DFT results

crystal, symmetry, theory, mean Sb-site bond distance (CN = 5) [angstrom]
AgSbO2, C2/m, GGA-PBEsol, 2.179
barium strontium palladium antimonide BaSrPd4Sb4, #12, GGA-PBE, 2.774